Calculated properties

cubic CdTe (F-43m), (111) in-plane biaxial strain of +1% by GW (G₀W₀@PBE) => theoretical band gap 1.32 eV [experiment: unstrained CdTe (zinc blende, F-43m): band gap 1.5 eV]
ordered Sn$_{0.25}$Ge$_{0.25}$Si$_{0.5}$O$_2$ (Pm), (010) in-plane biaxial strain of +1% by GW (G₀W₀@PBE) => theoretical band gap 3.89 eV
WC-type MoC, shear strain of +2.25% between the [1-100] and [11-20] directions by LDA => theoretical band gap 0.00 eV [experiment: unstrained MoC (NaCl type, Fm-3m): band gap 0 eV (a metal, no gap)]
cubic PbRbI$_3$ (Pm-3m) by PBEsol0 => theoretical band gap 2.47 eV